We ran r²SCAN with HSE06 band edges on a vacancy on the O sublattice (V_{O}) in NbO4Sb (space group Pna2_1) (Wyckoff site 4a, (x, y, z) = (0.08, 0.7, 0.44), atomic chemical potentials minimizing the defect formation energy) (remark: further charges may be stable) and found that its defect formation energy at mid-gap is 0.43 eV.
We ran r²SCAN with HSE06 band edges on interstitial F (F_{i}) in lithium hexafluoroaluminate (space group Pna2_1) (growth conditions giving the lowest defect formation energy) and found that its defect formation energy at mid-gap is -0.13 eV.
We ran r²SCAN with HSE06 band edges on an O antisite on the S site (O_{S}) in calcium zinc oxysulfide (space group P6_3mc) (growth conditions giving the lowest defect formation energy) and found that its defect formation energy at mid-gap is 0.72 eV.
We ran r²SCAN+rVV10 with HSE06 band edges on interstitial Hg in Hg3ZnS4 (space group P-43m) (in the growth that favours it most) (remark: further charges may be stable) and found that its defect formation energy at mid-gap is 0.55 eV.
When a Co atom occupying a Nb lattice site (Co_{Nb}) in barium metaniobate (space group Pbam) (growth conditions giving the lowest defect formation energy) is calculated with r²SCAN with HSE06 band edges, the defect formation energy at mid-gap is 1.96 eV.
We ran r²SCAN with HSE06 band edges on a Nb atom occupying a Mo lattice site (Nb_{Mo}) in B2MoO9Pr2 (space group P-1) (growth conditions giving the lowest defect formation energy) and found that its defect formation energy at mid-gap is 1.14 eV.
When a La atom occupying a Ba lattice site (La_{Ba}) in Ba6Nb4O18Sn (space group R-3m) (growth environment most conducive to this defect, lattice site 6c (0, 0, 0.09)) is calculated with r²SCAN with HSE06 band edges (remark: further charges may be stable), the defect formation energy at mid-gap is -0.53 eV.
We ran r²SCAN with HSE06 band edges on Tm on U's site in Tm6UO12 (space group R-3) (in the growth that favours it most) and found that its defect formation energy at mid-gap is 2.84 eV.
When an I atom occupying a Te lattice site (I_{Te}) in barium telluride (space group P6_3/mmc) (growth conditions giving the lowest defect formation energy) is calculated with r²SCAN+rVV10 with HSE06 band edges, the defect formation energy at mid-gap is -0.78 eV.
When interstitial Mg (Mg_{i}) in ordered Mg0.25Cd0.75O (space group Pmmm) (growth conditions giving the lowest defect formation energy) is calculated with r²SCAN with HSE06 band edges (remark: further charges may be stable), the defect formation energy at mid-gap is 2.08 eV.
When a Cl atom occupying an O lattice site (Cl_{O}) in CuNbO3 (space group C2/m) (Wyckoff position 4i (0.32, 0, 0.98), at the chemical potential limit that most favours the defect) is calculated with r²SCAN with HSE06 band edges (remark: further charges may be stable), the defect formation energy at mid-gap is 1.00 eV.
When a Mn atom occupying a Sc lattice site (Mn_{Sc}) in AgBaScSe3 (space group P2_1/m) (growth conditions giving the lowest defect formation energy) is calculated with r²SCAN+rVV10 with HSE06 band edges, the defect formation energy at mid-gap is 0.19 eV.